Computed values

According to RPBE, P substituting for Ru at the Σ5 (310)[001] symmetric tilt grain boundary in CsCl-type RuAl (one solute atom per 0.84 nm²) (remark: not checked against measurements) has a segregation energy from a substitutional site in bulk RuAl (negative if bound) (most stable site) of -2.27 eV.